[r2SCAN+rVV10] fluorinated β-Ga2O3(010) with 11.6×10¹⁴ F/cm², top Ga atom (originally bonded to 3 F and 2 O) carrying 1 CO, lateral cell area of 1.37 nm² (remark: the surface is metastable, as it has a lower form): Bader charge of the Ga atom = 2.07 e, total Bader charge of the ligands = 0.12 e, outward displacement of the Ga atom = 0.10 Å, length of the Ga atom's shortest bond to the surface = 1.88 Å, number of the Ga atom's remaining bonds to the surface = 5
[r2SCAN+rVV10] six-coordinated surface site of GaF3(01-12), top Ga atom (originally bonded to 6 F) carrying 1 CH3 (the surface has 1 F fewer), lateral cell area of 2.01 nm² (remark: a state may be metastable): Bader charge of the Ga atom = 1.90 e, total Bader charge of the ligands = -0.29 e, outward displacement of the Ga atom = 0.16 Å, length of the Ga atom's shortest bond to the surface = 1.98 Å, number of the Ga atom's remaining bonds to the surface = 5